- YbAgBi in P63mc, In substituting for Bi, 1 in 12: MS-PBEl (remark: doubtful: it includes the strain energy of another functional's geometry) substitution energy 0.79 eV